Computed values

| crystal | space group | case | method | remark | result |
|---|---|---|---|---|---|
| hcp Fe | P6_3/mmc | - | DFT-PBEsol | - | lowest zone-centre optic mode frequency (negative when imaginary) 247.9 cm-1 |
| LaZnSi | P-6m2 | +3% biaxial strain in the (0001) plane, other dimensions held | DFT-PBEsol | - | lowest zone-centre optic mode frequency (negative when imaginary) 104.1 cm-1 |
| PtBaSe6 | P-1 | - | DFT-PBEsol | - | lowest zone-centre optic mode frequency (negative when imaginary) 28.90 cm-1 |
| Cu4CaP2 | R-3m | - | DFT-HSE06 | - | lowest zone-centre optic mode frequency (negative when imaginary) 84.97 cm-1 |
| RbIO3 | Pmn2_1 | - | DFT-PBEsol | - | lowest zone-centre optic mode frequency (negative when imaginary) 25.94 cm-1 |
| ordered CsAgSe0.5Te0.5 | P-6m2 | using the Rb2Ag2SeTe cell parameters | AM05 | - | lowest zone-centre optic mode frequency (negative when imaginary) 44.68 cm-1 |
| MgNa2GeSe4 | I-4 | 1 GPa | DFT-PBEsol | doubtful: it relaxed to a cell whose proportions differ from the given one's by over 8% | lowest zone-centre optic mode frequency (negative when imaginary) 48.50 cm-1 |
| PtPdTi6 | Pm-3 | (110)-plane biaxial strain: +2.25% | DFT-r2SCAN | - | lowest zone-centre optic mode frequency (negative when imaginary) 117.3 cm-1 |
| calcite-type GaBO3 | R-3c | - | DFT-PBEsol | - | lowest zone-centre optic mode frequency (negative when imaginary) 214.9 cm-1; lattice thermal conductivity (κ_xx + κ_yy + κ_zz)/3 at 300 K 16.82 W/m·K; lattice thermal conductivity κ_⊥ (normal to c) at 300 K 16.52 W/m·K; c-axis lattice thermal conductivity at 300 K 17.42 W/m·K; isotopically pure lattice thermal conductivity κ_pure at 300 K, averaged over x, y and z 17.10 W/m·K |
| Cu6Mg2B | Fm-3m | - | DFT-PBEsol | - | lowest zone-centre optic mode frequency (negative when imaginary) 91.08 cm-1; λ_e-ph 0.708; electronic mean free path ℓ at 300 K 5.387 nm |
| Hf2Mo | P-3m1 | - | DFT-HSE06 | - | lowest zone-centre optic mode frequency (negative when imaginary) -67.95 cm-1 |
| ordered K0.5Na1.5O | P-4m2 | - | DFT-PBEsol | - | lowest zone-centre optic mode frequency (negative when imaginary) 67.08 cm-1; orientationally averaged electronic relative permittivity ε_r,∞ 3.296; orientationally averaged refractive index in the long-wavelength limit 1.815 |